DFT results

Within r2SCAN+rVV10, a surface Zr atom (bonded to 6 O, and to S of the adsorbate; 1.7 Å below the adsorbate-free surface's top heavy atom) beside reacted EtSH (split into C2H5S (on Zr) and H (on O)) on hydroxylated (-111) surface of monoclinic ZrO2 with 4.5 bridging OH groups per nm² (adsorbate coverage of 0.75 per nm²) (remark: other products may be lower) is found to have a shortest Zr–O bond of 2.08 Å, a length of the longest zirconium–oxygen bond of 2.31 Å and an interatomic distance of the Zr-S bond (substrate to adsorbate) of 2.61 Å.